Computed values

formula	theory	result
CCO adsorbed on the Mo (111) facet	rev-vdW-DF2	shortest C-Mo distance (adsorbate C, surface Mo) 2.13 Å; shortest O-Mo distance (adsorbate O, surface Mo) 2.01 Å; C–C bond distance in the adsorbate 1.45 Å; intra-adsorbate C–O bond length 1.35 Å
CH2NH(ads) on β-Mo2N(001) (Mo/N-term.)	rev-vdW-DF2	shortest C-Mo distance (adsorbate C, surface Mo) 2.25 Å; shortest H-Mo distance (adsorbate H, surface Mo) 2.11 Å; shortest N-Mo distance (adsorbate N, surface Mo) 2.18 Å; d_max(C-H) within the adsorbate 1.16 Å; intra-adsorbate C–N bond length 1.44 Å; intra-adsorbate N–H bond length 1.03 Å
CN/Mo3Si(110) (Si-terminated)	rev-vdW-DF2	shortest C-Mo distance (adsorbate C, surface Mo) 1.99 Å; shortest C-Si distance (adsorbate C, surface Si) 2.21 Å; shortest N-Si distance (adsorbate N, surface Si) 1.93 Å; shortest N-Mo distance (adsorbate N, surface Mo) 2.28 Å; intra-adsorbate C–N bond length 1.27 Å